* Hf3SiN (Cmcm), (110) surface, 6.4 Å film: HSE (remark: doubtful: it includes the strain energy of another functional's geometry) surface energy 2.35 J m-2
* YScCS (R3m, no. 160), (112̄0) face, 8.9 Å film: r²SCAN surface energy 1.79 J m-2
* LaIrAl₂ (R3m, no. 160), (112̄0) face, 6.5 Å film: HISS+SOC (remark: doubtful: it includes the strain energy of another functional's geometry) surface energy 1.44 J m-2
* CuGe₂As₃ (Cc, no. 9), (010) face, 11.9 Å film: vdW-DF2 (remark: doubtful: it includes the strain energy of another functional's geometry) surface energy 0.62 J m-2